Computed values

compound, space group, system, functional, result
Cd4ZnS4Te, R3m, -, HISS+SOC, calculated E_g (direct) 0.544 eV
LuH2Br, R-3m, -, HSE06+D3, calculated E_g (direct) 2.793 eV
CdHg2Zn2Se5, R3m, -, HISS, calculated E_g (direct) 1.119 eV; directionally averaged hole effective mass (harmonic mean) 0.232 m_e
yttrium scandate (YScO3), R-3, "(10-11) surface, 4.5 Å film", HSE06 hybrid DFT, calculated E_g (direct) 4.026 eV